Computed values

formula, functional, result
HCN surface species on a Ni2Al3(10-11) slab with aluminum termination, rev-vdW-DF2, vibrational zero-point energy change accompanying adsorption 0.06 eV; net Bader charge of the adsorbate -2.70 e; ΔΦ (after minus before adsorption) at one adsorbate per 1.21 nm² 0.18 eV; highest harmonic vibrational frequency of the adsorbate 2908 1/cm
PF3 surface species on a Mo5Si3(110) slab with silicon termination, rev-vdW-DF2, vibrational zero-point energy change accompanying adsorption 0.05 eV; net Bader charge of the adsorbate -0.24 e; ΔΦ (after minus before adsorption) at one adsorbate per 1.01 nm² 0.16 eV; highest harmonic vibrational frequency of the adsorbate 803 1/cm